DFT results

formula, space group, case, theory, remark, "relative resistivity change in a transverse magnetic field (orbital effect, averaged over three axes, B times mean free path of 100 T nm) [%]", "relative resistivity change in a transverse magnetic field (orbital effect, averaged over three axes, B times mean free path of 1000 T nm) [%]", three-axis-averaged longitudinal orbital magnetoresistance at Bλ = 100 T·nm [%], three-axis-averaged longitudinal orbital magnetoresistance at Bλ = 1000 T·nm [%]
Ni1 Sb1 Se1, #198, r2SCAN structure, LAK + Boltzmann transport with a constant mean free path, not checked against measurements, 1.1, 50, 0.73, 24
ZrCuSiAs, P4/nmm, r2SCAN structure, r2SCAN + Boltzmann transport with a constant mean free path, not checked against measurements, 2.4, 97, 1.4, 46
L12 Pt3Sn, -, r2SCAN structure, PBEsol + Boltzmann transport with a constant mean free path, not checked against measurements; the lattice has imaginary phonons at 295 K in one or more functionals, 0.84, 41, 0.095, 1.6
Ir2 Lu5, #15, "r2SCAN structure, axes b < c < a", PBEsol + Boltzmann transport with a constant mean free path, not checked against measurements, 4.4, 84, 2.2, 37